DFT results

Compound, Symmetry, System, Theory, Remark, Result
4H-silicon carbide, -, "P-C pair (P_Si–C_Si), 4H polytype, charge 0, spin 1/2, on the quasi-cubic site of Si and the quasi-cubic site of Si, about C1 symmetry, nucleus: Si with 4 C at 1.88 to 1.90 Å, 2.67 Å from the atom with the most spin", HSE, this charge is never the stable one, Voronoi spin population of the atom 0.034 electrons; spin-up minus spin-down s occupation in the atom's PAW sphere 0.006 electrons; p-orbital spin population in the atom's PAW sphere 0.007 electrons; d-projected spin magnetization within the atom's PAW sphere 0.007 electrons
germanium, -, "vacancy-In pair (V_Ge–In_Ge), at the measured lattice, charge 0, spin 1/2, about C2h symmetry, nucleus: Ge with 4 Ge at 2.45 to 2.48 Å, 4.16 Å from the atom with the most spin, mean of 2 alike", HSE, probably depends on the cell's size; sensitive to the k-mesh, Voronoi spin population of the atom 0.017 electrons; spin-up minus spin-down s occupation in the atom's PAW sphere 0.003 electrons; p-orbital spin population in the atom's PAW sphere 0.007 electrons
tetragonal hafnium silicate, I4_1/amd, "Ti-F pair (Ti_Hf–F_O), charge -1, spin 1, about Cs symmetry, nucleus: F with 1 Si at 1.65 Å and 1 Hf at 2.24 Å, part of the defect, 2.75 Å from the atom with the most spin", PBEsol on HSE06 geometries, -, Voronoi spin population of the atom 0.041 electrons
monoclinic hafnia, P2_1/c, "Sc-Nb pair (Sc_Hf–Nb_Hf), charge +1, spin 1/2, about C1 symmetry, nucleus: Hf with 7 O at 2.05 to 2.23 Å, 2.23 Å from the atom with the most spin", DD-PBE0 on HSE06 geometries, -, Voronoi spin population of the atom -0.012 electrons